First-principles data

crystal, symmetry, theory, result
HfN₄Sc₂Zr, No. 10, r2SCAN, "ħω_p (intraband, unscreened) 6.54 eV; minimum unscreened ħω_p over polarizations 6.39 eV; lowest plasmon energy ħω_pl 2.45 eV; transparency bandwidth above the plasmon resonance 0.43 eV; plasmonic quality factor −ε1/ε2 at 633 nm 5.2; total solar absorptance of an opaque surface 27 %"
Pd₄TiZn₃, No. 139, r2SCAN, "ħω_p (intraband, unscreened) 2.74 eV; minimum unscreened ħω_p over polarizations 2.20 eV; lowest plasmon energy ħω_pl 11.73 eV; total solar absorptance of an opaque surface 40 %; light transmittance τv of a 10 nm layer 13 %; hyperbolic bandwidth 0.00 eV"
IrMnTi₂, No. 225, r2SCAN, "ħω_p (intraband, unscreened) 3.21 eV; lowest plasmon energy ħω_pl 13.47 eV; total solar absorptance of an opaque surface 42 %; light transmittance τv of a 10 nm layer 8 %; average imaginary part of the interband relative permittivity (800–2500 nm) 16"
filled skutterudite Fe₄LaP₁₂, -, r2SCAN, "ħω_p (intraband, unscreened) 1.60 eV; lowest plasmon energy ħω_pl 22.99 eV; total solar absorptance of an opaque surface 57 %; light transmittance τv of a 10 nm layer 22 %; average imaginary part of the interband relative permittivity (800–2500 nm) 3.6"
HfInTiZn₂, No. 38, r2SCAN, "ħω_p (intraband, unscreened) 3.31 eV; minimum unscreened ħω_p over polarizations 2.84 eV; lowest plasmon energy ħω_pl 14.85 eV; total solar absorptance of an opaque surface 46 %; light transmittance τv of a 10 nm layer 25 %; hyperbolic bandwidth 0.00 eV"
Cu₂MgNi, No. 123, r2SCAN, "ħω_p (intraband, unscreened) 5.57 eV; minimum unscreened ħω_p over polarizations 4.34 eV; lowest plasmon energy ħω_pl 10.02 eV; plasmonic quality factor −ε1/ε2 at 633 nm 0.32; total solar absorptance of an opaque surface 34 %; light transmittance τv of a 10 nm layer 22 %"
half-Heusler IrSnTi, -, r2SCAN, "ħω_p (intraband, unscreened) 3.06 eV; lowest plasmon energy ħω_pl 7.18 eV; total solar absorptance of an opaque surface 52 %; light transmittance τv of a 10 nm layer 15 %; average imaginary part of the interband relative permittivity (800–2500 nm) 9.6"
Sr4Rh2Zn3, C2/m, r2SCAN, "ħω_p (intraband, unscreened) 3.00 eV; minimum unscreened ħω_p over polarizations 2.45 eV; lowest plasmon energy ħω_pl 6.05 eV; plasmonic quality factor −ε1/ε2 at 633 nm 0.29; total solar absorptance of an opaque surface 44 %; light transmittance τv of a 10 nm layer 42 %"